| crystal | case | method | remark | C1̄3 Fermi-contact coupling constant of the atom with the highest spin density, charge state 0 [MHz] |
|---|---|---|---|---|
| near-interface C_O plus H in an a-HfO₂/a-In₃GaZn₂O₈ stack | 0.5 Å into the amorphous In3GaZn2O8 from interface 1 | HSE06 | one site in one model; this method missed its lab check | 62.7 |